Calculated properties

Formula; Space group; System; Method; Result
Pt3NiCuAl7; Amm2; neutral Al vacancy (site 3 of 5), 24-atom cell; r2SCAN; "average nearest-neighbor outward relaxation at the defect site -0.077 Å; maximum host-atom displacement 0.107 Å"
Mn2ZrCSi; Cmcm; B substituting for C, 1 in 6; PBEsol; "lattice parameter along the a axis 3.512 Å; cell length b 10.29 Å; c-axis length 6.808 Å; ⟨d⟩ from the doped site to its 2 NNs 1.868 Å; per-atom volume change ΔV/V_0 0.582 %"